1. t-phase HfO2 (space group P42/nmc) with 6.25 cation% Sn, on a (111) polar-phase template at -2% epitaxial strain, in its own energetically favored orientation, one Hf30Sn2O64 quasirandom configuration: HSE06 on r2SCAN+rVV10 geometries (remark: not checked against measurements; the tetragonal cell is distorted, and is tetragonal only on average) highest filled level relative to the polar Pca21 film's (aligned at the anions) -0.11 eV, lowest empty level relative to the polar Pca21 film's (aligned at the anions) -0.21 eV